r2SCAN+rVV10 run on clean Ir(111), surface Ir atom (bonded to 9 Ir, and to C of the adsorbate; 0.1 Å above the adsorbate-free surface's top heavy atom; one of 3 alike) beside the adsorbed product of the step Pt(MeCp)Me3 → Pt(MeCp)Me2* + Me*, coverage 0.98 per nm² (remark: the product may have lower forms) finished: Ir-Ir bond length (min) = 2.71 angstrom, longest Ir–Ir bond length = 2.76 angstrom, distance from surface Ir to the bonded C atom of the adsorbate = 2.14 angstrom